Computed values

According to HSE06, Ba₂N₂Cl (C2/c) has a formation energy from the elements of -1.23 eV/atom. At the LDA level, Sc₆In₂CN (Fm3̄m) shows a formation energy from the elements of -1.07 eV/atom. According to HSE06, Ta₂W₄Ti (R3̄m) (remark: doubtful: it includes the strain energy of another functional's geometry) has a formation energy from the elements of -0.02 eV/atom. At the r2SCAN+rVV10 level, Sn₅Pb₃O₁₂ (P1) shows a formation energy from the elements of -1.39 eV/atom. At the HSE06 level, SrMgZnSi₂ (I4̄m2) shows a formation energy from the elements of -0.33 eV/atom. At the r²SCAN level, Nb3Ge5As (C2) shows a formation energy from the elements of -0.33 eV/atom. At the r²SCAN level, La₄In₄SeS (C2/m) shows a formation energy from the elements of -1.31 eV/atom. At the BEEF-vdW level, Ag2HgSnSeS3 (Cm) shows a formation energy from the elements of -0.24 eV/atom. According to LDA, MgZrRhZn (F4̄3m) has a formation energy from the elements of -0.47 eV/atom. According to r²SCAN, SrNiLiGa (R3m) has a formation energy from the elements of -0.27 eV/atom. According to HSE06, Ba₂Cd₂Au₄ZnCu (C222) has a formation energy from the elements of -0.43 eV/atom. At the rVV10 level, NbPd₂Zn₃ (P4mm) (remark: doubtful: it includes the strain energy of another functional's geometry) shows a formation energy from the elements of -0.27 eV/atom. At the OFR2 level, NbMo₂Pt (Ama2) (remark: doubtful: it includes the strain energy of another functional's geometry) shows a formation energy from the elements of -0.22 eV/atom. At the r2SCAN+SOC level, La2Ga3Ge (Pmm2) shows a formation energy from the elements of -0.85 eV/atom. At the mBEEF level, Al₄BNAs₄ (R3m) shows a formation energy from the elements of -0.40 eV/atom. At the r²SCAN level, MgCu₂SiS₂Se₂ (Fmm2) shows a formation energy from the elements of -0.74 eV/atom. According to WC, Rb2MgHgF6 (Fm-3m) has a formation energy from the elements of -2.80 eV/atom. At the HSE06 level, CaBeGe (F4̄3m) (remark: doubtful: it includes the strain energy of another functional's geometry) shows a formation energy from the elements of -0.05 eV/atom. According to LDA, InSnBi (F-43m) has a formation energy from the elements of 0.13 eV/atom. At the rSCAN level, GaAl₂Sb₃ (Immm) (remark: doubtful: it includes the strain energy of another functional's geometry) shows a formation energy from the elements of 0.07 eV/atom. According to HSE06, WRuN (C2/m) (remark: doubtful: it includes the strain energy of another functional's geometry) has a formation energy from the elements of 0.12 eV/atom. At the r²SCAN level, Cu₃NCl₂I (Pm) shows a formation energy from the elements of -0.13 eV/atom. At the PBEsol level, In₃Al₃PSb₅ (P3m1) shows a formation energy from the elements of -0.09 eV/atom. At the PBEsol level, Mg₂Ru₂P (P4/mbm) shows a formation energy from the elements of -0.41 eV/atom. At the BEEF-vdW level, Na₅Ge₂ (R3̄m) shows a formation energy from the elements of -0.06 eV/atom. According to PBEsol, PtCuS2 (Pmna) has a formation energy from the elements of -0.33 eV/atom. According to r²SCAN, CsNa₂LaBr₆ (R3) has a formation energy from the elements of -2.14 eV/atom. At the MACE-MPA-0 (machine-learned potential) level, Pt₄Pd₆LiZn (I4/mmm) shows a formation energy from the elements of -0.21 eV/atom. According to r2SCAN+rVV10, CaLaAuCu (Amm2) has a formation energy from the elements of -0.47 eV/atom. At the r²SCAN level, Hg4S3Te (R3m) shows a formation energy from the elements of -0.19 eV/atom. According to PET-OMat-S (machine-learned potential), ZrCrAu8 (P4/m) has a formation energy from the elements of -0.22 eV/atom. At the TM level, Mo₄CuGa (I422) (remark: doubtful: it includes the strain energy of another functional's geometry) shows a formation energy from the elements of 0.13 eV/atom.